DFT results

When Li$_2$TaNbO$_6$ (lithium tantalum niobium oxide) in R$\bar{3}$ (uniaxial strain ∥ [1$\bar{1}$00]: +2.4%, transverse dimensions constant) is calculated with DFT (PBE), the average nearest-neighbor distance is 2.008 Å, the minimum first-shell distance around Ta is 1.999 Å and the longest center-to-vertex distance in the Ta coordination polyhedron is 2.015 Å. We ran DFT (PBE) on CuZn$_2$ScSe$_4$ (copper zinc scandium selenide) in I$\bar{4}$2m (-3% (001) biaxial strain, out-of-plane dimension fixed) and found that its average nearest-neighbor distance is 2.427 Å, its minimum first-shell distance around Zn is 2.436 Å and its longest center-to-vertex distance in the Zn coordination polyhedron is 2.436 Å. When CdSnZnO$_3$ (cadmium tin zinc oxide) in P4mm (lattice fixed to that of MgSnZnO$_3$) is calculated with rev-vdW-DF2, the average nearest-neighbor distance is 2.127 Å and the mean Cd-site bond distance (CN = 4) is 2.242 Å. We ran DFT (PBEsol) on Mo$_3$CrN$_4$ (molybdenum chromium nitride) in P$\bar{3}$m1 (uniaxial strain ∥ [1$\bar{1}$00]: +1.6%, transverse dimensions constant) and found that its average nearest-neighbor distance is 2.115 Å, its minimum first-shell distance around N is 2.039 Å and its longest center-to-vertex distance in the N coordination polyhedron is 2.166 Å. When ScLaBiFeO$_6$ in R3 (uniaxial strain ∥ [0001]: +1.5%, transverse dimensions constant) is calculated with r2SCAN meta-GGA (remark: not the ground state), the average nearest-neighbor distance is 2.084 Å, the minimum first-shell distance around Sc is 2.081 Å and the longest center-to-vertex distance in the Sc coordination polyhedron is 2.125 Å. When PTaO$_4$ in Cmmm (lattice fixed to that of AsTaO$_4$) is calculated with DFT (PBE), the average nearest-neighbor distance is 2.042 Å and the mean P-site bond distance (CN = 6) is 2.123 Å. When rhodochrosite (MnCO3) in R-3c (+4.5% shear strain between [0001] and [11-20]) is calculated with DFT (PBE) (remark: not the ground state), the average nearest-neighbor distance is 1.470 Å, the minimum first-shell distance around Mn is 2.166 Å and the longest center-to-vertex distance in the Mn coordination polyhedron is 2.257 Å. We ran DFT (PBEsol) on a 2D form of In$_2$GaSb$_3$S$_9$ and found that its average nearest-neighbor distance is 2.568 Å, its geometric thickness (center to center of the outermost atoms) is 6.114 Å, its a is 6.572 Å and its d$_{avg}$ (S site to first-shell neighbours) is 2.679 Å. We ran DFT (PBEsol) on InGa$_3$PAs$_3$ in Pm (uniaxial strain ∥ [010]: -2.25%, transverse dimensions constant) and found that its average nearest-neighbor distance is 2.419 Å, its minimum first-shell distance around In is 2.512 Å and its longest center-to-vertex distance in the In coordination polyhedron is 2.571 Å. We ran DFT (PBEsol) on the Cu-Au-In compound Cu$_2$AuIn$_2$ in P3m1 (+2% (10$\bar{1}$0) biaxial strain, out-of-plane dimension fixed) and found that its average nearest-neighbor distance is 2.626 Å, its minimum first-shell distance around In is 2.552 Å and its longest center-to-vertex distance in the In coordination polyhedron is 3.002 Å. We ran r2SCAN meta-GGA on GaAl$_3$N$_4$ (gallium aluminum nitride) in Pm (shear strain of +1.2% between the [100] and [010] directions) and found that its average nearest-neighbor distance is 1.893 Å, its minimum first-shell distance around Al is 1.877 Å and its longest center-to-vertex distance in the Al coordination polyhedron is 1.903 Å. When RuCoIrTiSi8 in Pmm2 (on the lattice of RuCoIrNiSi8) is calculated with DFT (PBEsol), the average nearest-neighbor distance is 2.307 Å and the mean Ti-site bond distance (CN = 8) is 2.483 Å. When MgZn$_7$O$_8$ (magnesium zinc oxide) in Pm (+1.6% (010) biaxial strain, out-of-plane dimension fixed) is calculated with DFT (PBE), the average nearest-neighbor distance is 2.019 Å, the minimum first-shell distance around O is 2.000 Å and the longest center-to-vertex distance in the O coordination polyhedron is 2.039 Å. When HgZn3Te4 in P3m1 (+3% biaxial strain in the (11-20) plane, other dimensions held) is calculated with r2SCAN meta-GGA, the average nearest-neighbor distance is 2.730 Å, the minimum first-shell distance around Zn is 2.711 Å and the longest center-to-vertex distance in the Zn coordination polyhedron is 2.745 Å. When CdGeN2 in P3m1 (+3% biaxial strain in the (10-10) plane, other dimensions held) is calculated with DFT (PBEsol), the average nearest-neighbor distance is 1.945 Å, the minimum first-shell distance around Cd is 2.194 Å and the longest center-to-vertex distance in the Cd coordination polyhedron is 2.366 Å. We ran r2SCAN meta-GGA on V$_4$CN$_3$ in P3m1 (uniaxial strain ∥ [11$\bar{2}$0]: -2.25%, transverse dimensions constant) and found that its average nearest-neighbor distance is 1.872 Å, its minimum first-shell distance around N is 1.851 Å and its longest center-to-vertex distance in the N coordination polyhedron is 1.934 Å.